Within BLYP, TaNbCo₄ (R-3m) (spin-restricted) (remark: doubtful: it includes the strain energy of another functional's geometry) is found to have an energy relative to the ferromagnetic start of 1.60 meV per Co atom.